Calculated properties

DFT-r2SCAN run on Au1 Hg2 O4 P1 in Pbam, No. 55 finished: density ρ = 9.14 g/cc, energy above the lowest-energy combination of other phases = 61 meV/atom, cohesive energy (E_coh) = 3.59 eV per atom
DFT-r2SCAN run on BaY2Au2ZnSb4 in I-42d, (101) surface (remark: perhaps lowered by a distortion) finished: surface energy per unit area = 0.58 J/m^2
DFT-r2SCAN run on MgGeO3 ilmenite, (10-17) face finished: surface energy per unit area = 1.31 J/m^2
DFT-r2SCAN run on Cu1 O3 P1 in P2_12_12_1, No. 19 finished: atomic volume = 13.9 Å³/atom
Boltzmann equation in the hybrid HSE06, with Mg's mass set to 58.7 run on Mg1 Ni1 O2 in R-3m, No. 166, temperature: 300, grain: 20, mass of: Mg, mass: 58.7 finished: HSE06-BTE average phonon linewidth normalized by frequency at 300 K with mass substitution on one element = 1.85 %, coherence fraction κ_C/κ_L at 300 K (HSE06 phonon BTE, one element's mass changed) = 1.02 %, HSE06-BTE ratio of four-phonon to total scattering for heat-conducting modes at T = 300 K, with the mass of one atomic species altered = 5.7 %, Λ_50% of κ_L accumulation (300 K, BTE, HSE06, one element's mass changed) = 73.0 nm
DFT-r2SCAN run on Tc1 W3 in Fm-3m, No. 225 finished: atomic volume = 15.5 Å³/atom
revTPSS run on PtGa4 in Im-3m finished: atomic volume = 19.4 Å³/atom
r2SCAN's bands fitted to HSE06's (with spin-orbit coupling) run on AgCuSc2Te4 in P3m1, temperature: 900, bands: hse06, carriers: electrons, doping: 19 finished: HSE06+SOC band gap of the bands used = 0.66 eV
a photodiode's simulation (drift-diffusion from r2SCAN+rVV10 and HSE06, with an input set by hand) run on Ga5 P3 Se3 in Pmc2_1, No. 26, wavelength: 430, thickness: 400, diameter: 20, bias: 0.8, gap: HSE06, bands: semilocal, shift: 0.07 (remark: with an input set by hand) finished: photodiode f_3dB = 28.22 GHz, QE at 430 nm = 84 %, bandwidth-efficiency product = 23.61 GHz, photodiode saturation current density = 6427.3 A/cm²
DFT-r2SCAN run on Sn1 Zn3 in Fm-3m, No. 225 finished: root-mean-square band velocity at E_F = 15.26 10⁵ m/s, intraband plasma frequency for a-axis polarisation = 11.27 eV, b-axis plasma energy ħω_p = 11.27 eV, Drude plasma frequency for E ∥ c = 11.27 eV
DFT-HSE06 run on S3 Sb2 in R-3m, No. 166 finished: assured conduction-band density of states effective mass at the HSE06 level = 0.34 mₑ, minimum vertical separation between the two lowest conduction bands near the CBM (HSE06, up to 5 eV) = 0.92 eV, mean intralayer effective mass of electrons with the HSE06 hybrid functional = 0.18 mₑ
r2SCAN+rVV10 run on Pb1 Sb2 Sn1 Te2 in P3m1, No. 156 finished: G = 23 GPa, modulus of elasticity = 56 GPa
DFT-r2SCAN run on Os1 Re2 Zr6 in Cmcm, No. 63, (331) face finished: surface energy per unit area = 2.13 J/m^2
DFT-r2SCAN run on Ge1 Ir4 Sn7 in P-43m, No. 215, (110) face finished: surface energy per unit area = 0.99 J/m^2
DFT-r2SCAN run on In1 Ir4 Li5 Sc4 Sn5 Ti1 in I-4, No. 82 finished: density ρ = 8.43 g/cc, energy above the lowest-energy combination of other phases = 13 meV/atom, cohesive energy (E_coh) = 4.51 eV per atom
DFT-r2SCAN run on Mg6 Pd3 Sn1 in Cmmm, No. 65, (010) face finished: electron work function = 3.26 eV
r2SCAN+U run on F6 Mg1 Mn2 in R3, No. 146 finished: G = 24 GPa, modulus of elasticity = 62 GPa
DFT-r2SCAN run on Zr3Ta2Ge3 in P63/mcm, (11-22) surface finished: surface energy per unit area = 2.05 J/m^2
r2SCANh, of the electrons alone, at long wavelengths run on O8 Ti1 W2 in C2/c, No. 15 finished: Δn = 0.140, refractive index (RI) = 2.210
r2SCAN+rVV10 run on Cl4 Hg2 Zn1 in Pnma, No. 62 finished: magnetic moment = 0.00 Bohr magnetons per atom
Boltzmann equation in PET-MAD, on a structure that the potential relaxed and DFT didn't run on Mo2 Se1 Te3 in P6_3/mmc, No. 194, temperature: 300 finished: average κ_L at 300 K (MLIP, BTE) = 18.90 W m⁻¹ K⁻¹, average isotopically pure lattice thermal conductivity at 300 K (BTE, machine-learning potential) = 19.64 W m⁻¹ K⁻¹, average phonon broadening relative to mode frequency at 300 K from the BTE with a machine-learning force field = 0.51 %, relative coherence contribution to the lattice thermal conductivity at 300 K (BTE, machine-learned potential) = 0.91 %, relative contribution of four-phonon processes to the scattering of heat-carrying modes at 300 K, from the Boltzmann transport equation with a machine-learned potential = 3.6 %, κ-weighted median phonon MFP (MLIP, BTE, 300 K) = 202.3 nm
DFT-r2SCAN run on S3 Se1 Ti2 in P-3m1, No. 164, element: Ti finished: average screening-induced shift of the titanium 2p3/2 level = 0.19 eV
r2SCAN+rVV10 run on C1 F5 N1 O1 in P1, No. 1 finished: density ρ = 2.15 g/cc, energy above the lowest-energy combination of other phases = 16 meV/atom, cohesive energy (E_coh) = 3.89 eV per atom
DFT-r2SCAN run on CoNi in Pm-3m finished: magnetic moment = 1.34 Bohr magnetons per atom; vs observed: Co0.5Ni0.5 (alloy, fcc, Fm-3m): saturation moment per atom = 1.173 μB (298 K)